| Crystal | Case | Method | Shortest H-Cu bond length between adsorbate and surface [Å] | Largest adsorption-induced change in C-H bond length [Å] | Largest adsorption-induced change in Si-N bond length [Å] | Largest adsorption-induced change in C-N bond length [Å] |
|---|---|---|---|---|---|---|
| SiMe3(NEt2) adsorbed on bare Cu(111) | molecular adsorption, coverage 1.14 nm⁻² | r2SCAN+rVV10 | 2.02 | 0.042 | 0.017 | -0.017 |